Computed values

## Pb2Pd3Tl4 [P6/mmm, hexagonal]
DFT-r2SCAN results
total magnetic moment per atom: 0.00 μB per atom

## Ir2Pb3Te3 [R-3, rhombohedral]
r2SCAN+rVV10 results
total magnetic moment per atom: 0.00 μB per atom